Q: What does CCSD(T)//ωB97X-D3(BJ) give for the gas-phase dissociative electron attachment e⁻ + Ru(CNMe) → Ru⁻ + CNMe (CNMe: methyl isocyanide) (remark: not checked against measurements; some of this molecule's thresholds have a large triples correction; an atom's spin-orbit lowering may be too small)?
A: The thermochemical threshold energy at 0 K is 0.74 eV.

Task: estimate the ωB97X-D3(BJ) result for the gas-phase oxidative addition Pt(acac)2 + SiH4 → PtH(SiH3)(acac)2 (acac: acetylacetonate).
Answer: Si-H distance (broken bond, in the product) 2.56 Å, Si-H Mayer bond order (broken bond, in the product) 0.09, Pt-Si distance (new bond in the product) 2.30 Å, Pt-Si Mayer bond order (new bond in the product) 1.01, Pt-H distance (new bond in the product) 1.54 Å and Pt-H Mayer bond order (new bond in the product) 0.87

Q: What does ωB97M-V//r2SCAN+rVV10 give for trimethyl(pyrrolidino)silane adsorbed on amorphous Si2N2O with 1.7 NH2, 3.4 OH and 3.4 NH per nm² (coverage 0.85 × 10¹⁴ cm⁻², molecular state) (remark: not checked against measurements; one small patch, and a learned potential made the glass; the surface is metastable, as it has a lower form)?
A: The adsorption energy (negative if bound) is -0.96 eV.

Q: What does HSE06 ΔSCF on r2SCAN geometries give for a Ga atom (with a share of the trapped electrons; neighbours O at 1.86, 1.89 and 1.96 Å; nearest metal In at 2.74 Å; 2.82 Å from the defect) at interstitial H (charge -1; as a hydroxyl; nearest metals Ga at 2.5 Å, Ga at 2.7 Å, In at 2.7 Å, Zn at 2.7 Å and Ga at 2.8 Å) in amorphous InGaZnO4 (remark: not checked against measurements; a learned potential made the glass; it may ionize in a larger cell; metals trap two of the electrons, and in HSE06 such forms are almost never as stable as charge +1; includes a lasting rearrangement of the glass; without the cell's charged background, about 0.2 eV higher per unit of positive charge)?
A: The core-level Ga 2p binding-energy shift (relative to its element's mean in the defect-free film) is -0.75 eV.

Q: What does RPBE-D3//r2SCAN+rVV10 give for RuO4 on wurtzite-type ZnO(10-10) bearing 3.0 singly coordinated OH, 3.0 bridging OH and 3.0 molecular H2O per nm² (coverage 0.75 × 10¹⁴ cm⁻², molecular state) (remark: not checked against measurements)?
A: The adsorption energy (negative if bound) is -0.59 eV.

Q: What does PBE0-D3(BJ)//ωB97X-D3(BJ) give for the addition channel of the gas-phase MoO2Br2 + BH3 reaction leading to MoH(O)(BH2O)Br2 (remark: not checked against measurements)?
A: The reaction enthalpy at 298 K is -96.9 kJ/mol.

Q: What does r²SCAN give for a substrate-free layer, 0.56 nm thick, parallel to the (10-10) plane of molybdenum phosphide [P-6m2, No. 187] (asymmetric slab of 4 atomic layers, P-terminated top surface, T = 300 K, transport along [1-210]) (remark: not checked against measurements)?
A: The ballistic conductance per width (Fermi level shifted by -0.2 eV) is 4.21 G₀/nm, the ballistic conductance per width (Fermi level shifted by -0.1 eV) is 3.72 G₀/nm, the ballistic conductance per width (Fermi level shifted by +0.1 eV) is 3.61 G₀/nm and the ballistic conductance per width (Fermi level shifted by +0.2 eV) is 3.98 G₀/nm.

Task: estimate the scalar-relativistic PBE0 result for an isolated pair of neutral Si and S atoms (lowest electronic state found, classical scattering by the repulsive part of the potential, by centre-of-mass energy) (remark: not checked against measurements).
Answer: momentum-transfer cross section (at 100 eV) 2.99 Å², momentum-transfer cross section (at 300 eV) 1.59 Å², momentum-transfer cross section (at 1000 eV) 0.724 Å² and momentum-transfer cross section (at 3000 eV) 0.296 Å²

Task: estimate the r²SCAN result for Zn at the Σ9 (114)[1-10] symmetric tilt grain boundary in bcc Mo (substitutional solute on the Mo site, 2.37 atoms nm⁻²).
Answer: shortest Zn-Mo distance 2.57 Å, Bader charge of the Zn solute -0.47 e and expansion normal to the boundary, relative to the clean one -0.12 Å

Q: What does PBEsol with spin-orbit coupling give for monolayer SnTe in the SnS structure (εxx = εyy = +1%, geometry optimized from a polar structure) (remark: not checked against measurements; it has no polar well)?
A: The valence band maximum relative to the vacuum above (at 0.80 of the way from Γ to Y) is -4.077 eV and the conduction band minimum relative to the vacuum above (at 0.83 of the way from Γ to Y) is -3.581 eV.

Task: estimate the r2SCAN with HSE06 band edges result for B on O's site in Cu2O [Pn-3m] (in the growth that favours it most, with chemical potentials relative to the elements of -4.19 eV for B and -1.57 eV for O) (remark: not checked against measurements).
Answer: formation energy with Fermi level at valence band top (charge +1) 4.84 eV, formation energy with Fermi level at valence band top (charge 0) 5.84 eV, formation energy with Fermi level at valence band top (charge -1) 7.22 eV, formation energy with Fermi level at valence band top (charge -2) 10.03 eV and formation energy with Fermi level in mid gap 5.84 eV

Q: What does LDA give for Ti-alloyed polar Pca2₁ HfO2 with Ti on 6.25% of cation sites (fully relaxed, single Hf30Ti2O64 SQS) (remark: not checked against measurements)?
A: The computed band gap (counting any defect levels) is 3.0 eV.

Q: What does B2GP-PLYP-D3(BJ)//ωB97X-D3(BJ) give for the gas-phase dissociative electron attachment e⁻ + WFCl3 → WCl3⁻ + F (remark: not checked against measurements)?
A: The thermochemical threshold energy at 0 K is 3.36 eV.

Q: What does r²SCAN give for the Σ3 (110) twist grain boundary in L12 Al3Sc?
A: The shortest Al-Al distance is 2.63 Å, the shortest Al-Sc distance is 2.71 Å and the shortest Sc-Sc distance is 3.09 Å.

Task: estimate the r²SCAN result for Ta at the Σ11 (113)[1-10] symmetric tilt grain boundary in fcc Cu (one solute atom per 0.85 nm²) (remark: not checked against measurements).
Answer: free-surface segregation energy from a substitutional site in bulk Cu (negative if bound) (solute left where the cleavage finds it) 0.94 eV

Task: estimate the PBEsol ΔSCF on r2SCAN+rVV10 geometries result for a surface Hf atom (bonded to 6 O, and to N of the adsorbate; 0.9 Å below the adsorbate-free surface's top heavy atom) beside reacted SiMe2(NMe2)2 (split into C4H12NSi (on Hf and O) and C2H6N (on Hf)) on bare monoclinic HfO2(-111) (coverage 0.76 per nm²) (remark: its lab check passed, but had no case like this; other products may be lower; less sure for a transition metal in a compound).
Answer: core-level Hf 4f7/2 binding-energy shift (relative to the substrate's own line) 0.25 eV